hexagonal Ti₅Pt₃ in P6₃/mcm, no. 193, neutral vacant Ti site (8-fold site), supercell size: 32 atoms; GGA-PBEsol; DOS within ~0.4 eV of E_F: 1.183 states/eV per atom